rhombohedral cerium zirconium oxide (Ce4ZrO10) (R-3m, #166) by r²SCAN -> average Bader volume per Ce atom 14.8 Å^3, average Bader volume per Zr atom 10.2 Å^3, average Bader volume per O atom 12.4 Å^3
orthorhombic MgPd2Au8 intermetallic (Immm, #71) by r²SCAN -> average Bader volume per Mg atom 5.5 Å^3, average Bader volume per Pd atom 15.4 Å^3, average Bader volume per Au atom 19.7 Å^3
Mg4TiN4 (P-1) by r²SCAN -> average Bader volume per Mg atom 5.3 Å^3, average Bader volume per Ti atom 8.4 Å^3, average Bader volume per N atom 19.3 Å^3
Cs2Br3Cl6 (C2/c) by r²SCAN+rVV10 -> average Bader volume per Cs atom 37.6 Å^3, average Bader volume per Br atom 31.9 Å^3, average Bader volume per Cl atom 31.2 Å^3
trigonal lead copper indium chloride (PbCuInCl6) (P-31c, #163) by r²SCAN+rVV10 -> average Bader volume per Pb atom 24.6 Å^3, average Bader volume per Cu atom 11.9 Å^3, average Bader volume per In atom 13.7 Å^3, average Bader volume per Cl atom 29.2 Å^3
trigonal AcO6TeTl (P-31c, #163) by r²SCAN -> average Bader volume per Tl atom 16.0 Å^3, average Bader volume per Ac atom 23.1 Å^3, average Bader volume per Te atom 8.5 Å^3, average Bader volume per O atom 15.5 Å^3
monoclinic Cu2O19Rb2Si8 (P21/m, #11) by r²SCAN+U -> average Bader volume per Rb atom 27.6 Å^3, average Bader volume per Cu atom 14.5 Å^3, average Bader volume per Si atom 2.8 Å^3, average Bader volume per O atom 18.2 Å^3
monoclinic Au2P2Sb (C2/m, #12) by r²SCAN -> average Bader volume per Au atom 22.7 Å^3, average Bader volume per Sb atom 24.7 Å^3, average Bader volume per P atom 18.8 Å^3